First-principles data

Y4Fe3Al16 (space group P4/mmm), (1 1 0) face by r²SCAN => surface formation energy 1.51 J m-2
Fe5Ga2Si (space group I4/mmm), (1 1 2) face by r²SCAN => surface formation energy 1.69 J m-2
ScGe2 (space group Cmcm), (111) surface by r2SCAN+rVV10 => surface formation energy 1.16 J m-2
η-Zr4Pd2O, (1 1 1) face by r²SCAN => surface formation energy 1.82 J m-2